Simulation summary

With r2SCAN, we obtain for MnTb<sub>3</sub>B<sub>7</sub> [Cmcm, No. 63] an elastic constant (C11) of 328 GPa, an elastic constant (C12) of 83.4 GPa, an elastic constant (C13) of 72.2 GPa, an elastic constant (C22) of 319 GPa, an elastic constant (C23) of 77.3 GPa and an elastic constant (C33) of 357 GPa.